Se<sub>5</sub>V<sub>2</sub> (I4/mmm), at 6 GPa by DFT (PBE) (remark: doubtful: the average over energy may be far from the value at the Fermi level itself, and can even change the other way) -> near-Fermi-level density of states (DOS, window half-width ≈ 0.2 eV) 0.703 states/eV per atom
BaSrZr2O6 (Fm-3m), on the lattice of BaSrTi2O6 by optB88-vdW -> calculated direct band gap 3.508 eV
alpha-Si3N4 (P31c) by DFT (PBEsol) -> ρ 3.162 g/cm³, average nearest-neighbor distance ⟨d<sub>NN</sub>⟩ 1.731 Å, cell parameter a 7.771 Å, c 5.634 Å, average distance from the Si site to its 4 nearest neighbors 1.740 Å; vs expt.: density = 3.19 g/cm³ (α), a = 7.76, c = 5.64 Å (α, powder, X-ray and electron diffraction)
Co<sub>7</sub>Fe<sub>2</sub>Ni (P3m1), +4.5% biaxial strain in the (0001) plane by MEAM (force field) -> volume per atom 11.8 Å³/atom
ordered CdS<sub>0.125</sub>Te<sub>0.875</sub> (Pmmm) by optB88-vdW -> volume per atom 27.9 Å³/atom
Hg<sub>4</sub>S<sub>2</sub>SeTe (P1), P1 order with 58% unlike pairs by PET-OMat-S (machine-learned potential) -> E<sub>form</sub> -0.14 eV atom⁻¹
vacancy-ordered double perovskite cesium hexachlorotitanate, at 3 GPa by DFT (PBEsol) -> cell parameter a 9.679 Å, ρ 3.856 g/cm³, average nearest-neighbor distance ⟨d<sub>NN</sub>⟩ 2.570 Å, minimum first-shell coordination distance d<sub>min</sub> of Cl 2.327 Å, longest Cl bond length in the first coordination shell 2.327 Å, relative volume variation -13.97 %; vs expt.: Cs2TiCl6 (Fm-3m) at ambient pressure: density = 3.28 g/cm³ (298 K); Cs2TiCl6 (K2PtCl6 type (J1_1), Fm-3m) at ambient pressure: a = 10.24 Å
AlSe<sub>4</sub>Ta (P-6m2), on the lattice of AlTaS4 by PBE+rVV10L -> near-Fermi-level density of states (DOS, window half-width ≈ 0.4 eV) 0.565 states/eV per atom